- LaCuHf2N4 (lanthanum copper hafnium nitride) (Cmcm, orthorhombic), La monovacancy: r²SCAN with HSE06 band edges transition level above valence band (-2/-3) 0.67 eV, transition level below conduction band (-2/-3) 0.34 eV
- ZnGaAlO4 (zinc gallium aluminum oxide) (Imma, orthorhombic), Al-on-Ga antisite, Δμ at the growth limit of lowest defect ΔHf: r²SCAN with HSE06 band edges (remark: Its formation energy is below zero at every Fermi level, so either the crystal takes up this defect in bulk, or a competing phase that would limit it isn't listed) formation energy with Fermi level in mid gap -0.13 eV
- Mg2HfO4 (magnesium hafnium oxide) (C2/m, monoclinic), N atom occupying an O lattice site, on the 4i (0.45, 0, 0.21) site: r²SCAN with HSE06 band edges unpaired electrons (charge +1) 2, unpaired electrons (charge 0) 1, unpaired electrons (charge -1) 0.00
- NiIrO4 (nickel iridium oxide) (Cmmm, orthorhombic): r2SCAN meta-GGA volume 10.2 Å³/atom